First-principles data

With HISS, we obtain for a (11-20)-oriented Sn2AuSb surface (R-3m) (d_slab = 8.4 Å) a work function Φ of 4.53 eV. Calculations on a (11-20)-oriented HgAs2 surface (P-3m1) (d_slab = 11.1 Å) with LDA (remark: doubtful) yield a work function Φ of 4.64 eV.